Task: estimate the r²SCAN on PBEsol geometries result for Cu randomly substituted for Rh in Rh in Fm$\bar{3}$m (2.9 per 100 lattice sites).
Answer: estimated relative weight of Rh states in the Fermi-level PDOS 98 % and estimated relative weight of Cu states in the Fermi-level PDOS 2 %

Task: estimate the hybrid DFT (HSE06) result for Pd on Zn's site in wurtzite ZnO in P63mc (charge -1, spin 1/2, about Cs symmetry, nucleus: Zn with 4 O at 1.95 to 1.98 Å, 2.96 Å from the atom with the most spin, mean of 2 alike) (remark: the isotropic part lacks core polarization).
Answer: smallest-magnitude principal value of the ⁶⁷Zn hyperfine tensor -5.25 MHz, ⁶⁷Zn principal hyperfine coupling constant (intermediate in magnitude) -5.71 MHz and largest-magnitude principal value of the ⁶⁷Zn hyperfine tensor -7.25 MHz

Q: What does r²SCAN+rVV10 with PBEsol's Born charges and ε∞ give for perovskite BaTiO$_{3}$:Na,F (1 Na_Ba + 1 F_O per 8 f.u.) (lowest arrangement found, stress-free, space group P1, pseudocubic axes a ≤ b ≤ c, single domain at 0 K and fixed strain) (remark: this method missed its lab check; a very soft mode makes the permittivity uncertain along one axis; functionals disagree over twofold along one direction; functionals give different space groups; the cell is polar, so this may be a frozen ferroelectric's response; its force constants are noisier than usual)?
A: The smallest principal component of the static permittivity tensor is 26.4, the second-largest eigenvalue of the total (electronic + ionic) dielectric tensor is 44.1 and the maximum static dielectric eigenvalue ε$_{max}$ is 428.

Task: estimate the r²SCAN ΔSCF on r²SCAN+rVV10 geometries result for a Co atom (bonded to 4 C and Co) of intact adsorbed Co2(CO)8 on bare CoSi2(111), ending in a Si-Co-Si trilayer (coverage 0.91 per nm²) (remark: its lab check passed, but had no case like this; at best metastable, as a reacted form is lower; less sure for a transition metal in a compound).
Answer: Co 2p3/2 core-level shift excluding final-state screening, relative to the same line of the substrate 1.77 eV

Q: What does DFT (PBEsol) give for the band of the Si-N stretch of NH2 bonded to Si (mixed with the motion of the slab's own bonds; the higher in wavenumber of 2 such; 3 modes per cell) at the reacting site after the step Ru(dmbd)(CO)3 → Ru(dmbd)(CO)2* + CO (dmbd = 2,3-dimethylbutadiene) on β-Si$_{3}$N$_{4}$(0001) with surface densities of 6.0 nm⁻² for NH$_{2}$ and 6.0 nm⁻² for NH (1.5 nm² cell) (remark: such values missed their lab check in r2SCAN+rVV10; the product may have lower forms)?
A: The intensity-weighted mean harmonic frequency is 862 cm^-1.

Task: estimate the PBEsol on HSE06 geometries result for the F$_\text{O}$–Ti$_\text{Ga}$ complex in monoclinic Ga$_{2}$O$_{3}$ (charge +1, spin 1/2, on the O site with 3 Ga at a mean 1.91 Å and the Ga site with 6 O at a mean 2.00 Å, about C1 symmetry, nucleus: Ti with 5 O at 1.95 to 2.14 Å and 1 F at 2.14 Å, part of the defect and with the most spin) (remark: transition-metal guests' couplings missed their lab check; much of the isotropic part may be the PAW potential's error; the orbital term is left out, and may be large).
Answer: A$_{iso}$(⁴⁷Ti) 28.0 MHz

Task: estimate the DFT (PBEsol) result for the band of the antisymmetric W-F stretch of F bonded to W (the lower in wavenumber of 2 such; one mode per cell) at the reacting site after the step O-SiMe3* + WF6 → O-WF5* + SiMe3F (earlier: SiMe3(NMe2) binds at O-H and loses NMe2 as HNMe2) on Q³ α-cristobalite SiO$_{2}$(101) surface (4.9 SiOH nm⁻²) (1.6 nm² cell) (remark: the product may have lower forms).
Answer: average length of the stretching bonds 1.884 Å

Task: estimate the r²SCAN+rVV10 result for layered hexagonal (held flat) AlN with Mg on 12.5% of the cation sites and Zr on 12.5% of the cation sites, with the dopants filling adjacent basal planes in turn (stress-free, Al36Mg6Zr6N48 cell).
Answer: ECN of N 4.7 and mean bond length at N sites 2.000 Å